DFT results

Co4 Fe5 Ni1 (Cmmm) / DFT (PBEsol) / electronic density of states near the Fermi level (within about 0.4 eV) 0.926 states/eV per atom / spin polarization near the Fermi level -65.62 % / largest local spin magnetic moment μ_spin 2.700 Bohr magnetons
PdInSn (P3m1) / DFT (r2SCAN) / electronic density of states near the Fermi level (within about 0.4 eV) 0.382 states/eV per atom
ordered Sn0.0625Ge0.9375 (Cm), point defect B_Ge (site 9 of 15), 1 in 30 / DFT (PBE) / electronic density of states near the Fermi level (within about 0.4 eV) 0.101 states/eV per atom
Al2 C3 Hf5 (R-3m), point defect Nb_Hf (site 3 of 3), 6.67% Nb / vdW-DF / electronic density of states near the Fermi level (within about 0.4 eV) 0.289 states/eV per atom